Computed values

B1 TlCl, -2% biaxial strain in the (110) plane
functional: PBEsol
static εr: 18.8
expt.: unstrained TlCl (Pm-3m): static permittivity 31.9 (table mostly at 300 K)

AuBiO2 in No. 194
functional: LDA+U
effective mass of electrons: 0.43 m_0

CuOF in No. 12, on the lattice of AgOF
functional: PBEsol
largest local magnetic moment (spin contribution): 0.412 μ_B

AgCuBi in I4/mmm, +1.2% uniaxial strain along [100]
functional: SCAN+rVV10
near-Fermi-level density of states (DOS, window half-width ≈ 0.2 eV): 0.422 states/eV per atom
strain-induced change in total energy: 0.633 meV atom⁻¹
uniaxial stress (+ tensile, − compressive): 0.879 GPa

SnTe2 in Fd-3m
functional: SevenNet-l3i5 (machine-learned potential)
isotropic aggregate VP: 2.077 km s⁻¹
vt (polycrystal): 1.021 km s⁻¹
Debye temperature from elastic constants: 103.9 K

Nb2MoAl in No. 221
functional: r2SCAN
volume per atom: 16.9 A^3/atom

W3MoSe4Te4 in Cm, +1% uniaxial strain along [100]
functional: r2SCAN+D3(BJ)
remark: doubtful
harmonic average of the effective mass of holes over crystal directions: 1.202 m_0

fergusonite YNbO4 in No. 15
functional: r2SCAN
remark: doubtful
effective mass of electrons: 1.62 m_0

WNi5Al4 in No. 123, +1.5% biaxial strain in the (001) plane
functional: r2SCAN
strain perpendicular to the (001) plane: -1.836 %

BaAl2ZrO6 in R32
functional: rigid-ion Morse (force field)
min. optical phonon freq. at Γ (imag. as negative): -228.4 cm^-1

Ti3NbSe3Te5 in No. 156
functional: r2SCAN+rVV10
theoretical density: 5.916 g/cc
nearest-neighbor distance averaged over all atoms: 2.684 angstrom
a-axis lattice constant: 3.644 angstrom
unit cell dimension c: 27.12 angstrom
avg. NN distance at the Nb site (6 neighbors): 2.717 angstrom

Ta15Co in No. 65
functional: HSEsol
near-Fermi-level density of states (DOS, window half-width ≈ 0.4 eV): 0.888 states/eV per atom